Computed values

Si(001) surface with a 2×1 surface unit cell and H termination, reaction GeH2(g) + H* → GeH3* (insertion in a surface bond) at a surface Ge atom next to Si, in-plane supercell area 2.36 nm²; r2SCAN+rVV10 (remark: not checked against measurements); binding energy before reaction (negative if bound) -1.07 eV; product energy referenced to the separated reactants -2.39 eV
hydroxylated m-HfO2(-111) with 2.3 terminal and 2.3 bridging OH groups per nm², reaction O-H* + HfCp(NMe2)3 → O-Hf(NMe2)3* + CpH (first ligand exchange), in-plane supercell area 1.31 nm²; HSE06-D3(BJ)//r2SCAN+rVV10 (remark: not checked against measurements); binding energy before reaction (negative if bound) -1.46 eV; overall reaction energy, from separated reactants to separated products -2.82 eV; E(adsorbed products) − E(separated reactants), before desorption -3.42 eV; E_des of the gaseous product 0.60 eV
Si(111), with one F on each top Si atom, etch step (*Si)3Si• + CF4(g) → (*Si)3SiF + CF3(g) (the dangling bond taking F from CF4), 1.15 nm² cell; HSE06-D3(BJ)//r2SCAN+rVV10 with a ωB97M-V cluster correction (remark: not checked against measurements); initial-state adsorption energy E_ads (negative values indicate binding) -0.11 eV; net reaction energy including product desorption, relative to the separated reactants -0.10 eV; energy of the adsorbed products relative to the separated reactants, before desorption -0.21 eV; desorption energy (E_des) of the gas-phase product 0.11 eV
bare (010) surface of α-MoO3, etch step ClF3(g) → ClF2 (on 1 O) + F (on 1 Mo) (ClF3 breaking its Cl-F bond), 1.29 nm² slab cell; ωB97M-V//r2SCAN+rVV10 (remark: not checked against measurements; the slab may be too thin); initial-state adsorption energy E_ads (negative values indicate binding) -0.34 eV; energy of reaction, separated reactants to product 0.31 eV
diamond(111), with one H on each top C atom, reaction C-H* + MoO2Cl2 → C-MoO2Cl* + HCl (ligand exchange on a hydrogen-ended surface), in-plane supercell area 0.88 nm²; RPBE//r2SCAN+rVV10 (remark: not checked against measurements); binding energy before reaction (negative if bound) 0.09 eV; overall reaction energy, from separated reactants to separated products 2.39 eV; E(adsorbed products) − E(separated reactants), before desorption 2.39 eV; E_des of the gaseous product 0.00 eV
hydroxylated monoclinic ZrO2(-111), with 4.5 bridging OH per nm², reaction O-HfCl3* + H2O → O-HfCl2(OH)* + HCl (co-reactant's ligand exchange; following O-H* + HfCl4 → O-HfCl3* + HCl; the grafted Hf is bonded to two O and one OH of the surface), 1.33 nm² cell; r2SCAN+rVV10 (remark: not checked against measurements); binding energy before reaction (negative if bound) -1.41 eV; overall reaction energy, from separated reactants to separated products 0.47 eV; reaction energy at the most stable site found, from separated reactants to separated products 0.07 eV
bare TiN(100), reaction BH3 → BH2* + H* (dissociative adsorption), 1.16 nm² cell; RPBE//r2SCAN+rVV10 (remark: not checked against measurements; its electronic state is in doubt); binding energy before reaction (negative if bound) -1.73 eV
(0001)-oriented titanium with a clean surface, etch step CH3F(g) → CH3 (on 3 Ti) + F (on 3 Ti) (CH3F breaking its C-F bond), 1.19 nm² slab cell; rev-vdW-DF2//r2SCAN+rVV10 (remark: not checked against measurements; its electronic state is in doubt; r2SCAN+rVV10's magnetism here may be an artefact); initial-state adsorption energy E_ads (negative values indicate binding) -0.46 eV; energy of reaction, separated reactants to product -4.23 eV
β-Si3N4(0001) with 6.0 OH and 6.0 NH per nm², etch step (*N)2(*NH)Si(OH) + HF(g) → (*N)2(*NH)SiF + H2O(g) (HF replacing OH, with a neighbouring group of the surface as the proton's relay), 1.50 nm² cell; RPBE//r2SCAN+rVV10 (remark: not checked against measurements; the surface is metastable, as it has a lower form); binding energy of the reactant to the surface (negative if bound) -0.27 eV; energy of the separated products relative to the separated reactants -0.41 eV; reaction energy ΔE_r (free reactants to adsorbed products, desorption excluded) -0.50 eV; desorption energy of the gas-phase product 0.08 eV
α-cristobalite SiO2(101) with 4.9 single silanols per nm², reaction O-SiMe3* + MoO2Cl2 → O-MoO2Cl* + SiMe3Cl (inhibitor's displacement; following O-H* + SiMe3(NMe2) → O-SiMe3* + HNMe2; the grafted Si is bonded to one O of the surface), 1.63 nm² cell; RPBE//r2SCAN+rVV10 (remark: not checked against measurements); binding energy before reaction (negative if bound) 0.35 eV; overall reaction energy, from separated reactants to separated products 0.18 eV; E(adsorbed products) − E(separated reactants), before desorption 0.68 eV; E_des of the gaseous product -0.50 eV
a-InGaZnO4 slab with a surface OH concentration of 6.9 per nm², reaction O-InMe(dmp)* + H2O → O-In(OH)(dmp)* + CH4 (co-reactant's ligand exchange; following O-H* + InMe2(dmp) → O-InMe(dmp)* + CH4; the grafted In is bonded to two O of the surface; dmp = 3-dimethylaminopropyl), A_cell = 1.16 nm²; r2SCAN+rVV10 (remark: not checked against measurements; one patch of a glass that a learned potential made); initial-state adsorption energy ΔE_ads (negative if energetically favourable) -0.95 eV; energy of the separated products relative to the separated reactants -0.72 eV; reaction energy from separated reactants to separated products at the most favorable site found -1.31 eV; energy of reaction with all products still adsorbed, relative to the isolated reactants -0.89 eV; desorption energy E_des of the gaseous product 0.17 eV
bare Ge(100), with buckled dimers (p(2×2)), reaction Hf(NEtMe)4 → Hf(NEtMe)3* + NEtMe* (dissociative adsorption), in-plane supercell area 1.28 nm²; HSE06-D3(BJ)//r2SCAN+rVV10 (remark: not checked against measurements); binding energy before reaction (negative if bound) -2.87 eV; product energy referenced to the separated reactants -2.39 eV; reaction energy ΔE, separated reactants → product, at the most favorable site found -3.12 eV
fluorinated (0001)-oriented alpha-phase Al2O3, fluorine areal density 15.3×10¹⁴ cm⁻², ligand transfer F* + NbCl5 → Cl* + NbFCl4, which hands Cl to a top Al atom (originally bonded to 3 O and 3 F), 1.37 nm² slab cell; r2SCAN+rVV10 (remark: not checked against measurements); initial-state adsorption energy E_ads (negative values indicate binding) -0.37 eV; reaction energy from the separated reactants to the separated products, in the surface's lowest form found 0.90 eV
hydroxylated hexagonal La2O3(0001), with 10.0 OH per nm², reaction O-H* + Hf(NMe2)4 → O-Hf(NMe2)3* + HNMe2 (first ligand exchange), 1.20 nm² cell; r2SCAN+rVV10 (remark: not checked against measurements); binding energy before reaction (negative if bound) -2.03 eV; overall reaction energy, from separated reactants to separated products -1.48 eV; reaction energy at the most stable site found, from separated reactants to separated products -2.42 eV; E(adsorbed products) − E(separated reactants), before desorption -2.08 eV; E_des of the gaseous product 0.60 eV
clean (10-10) facet of wurtzite-structure ZnO, ligand transfer O* + COCl2 → O-COCl* + Cl*, which hands Cl to a top Zn atom (originally bonded to 3 O), 1.34 nm² slab cell; rev-vdW-DF2//r2SCAN+rVV10 (remark: not checked against measurements); initial-state adsorption energy E_ads (negative values indicate binding) -0.64 eV; energy of reaction, separated reactants to product -2.72 eV
(100)-oriented HfF4 surface, ligand transfer F* + Si(CH3)4 → CH3* + SiF(CH3)3, which hands CH3 to a top Hf atom (originally bonded to 6 F), 1.52 nm² slab cell; RPBE//r2SCAN+rVV10 (remark: not checked against measurements); initial-state adsorption energy E_ads (negative values indicate binding) 0.46 eV; net reaction energy including product desorption, relative to the separated reactants 0.80 eV; energy of the adsorbed products relative to the separated reactants, before desorption 1.09 eV; desorption energy (E_des) of the gas-phase product -0.28 eV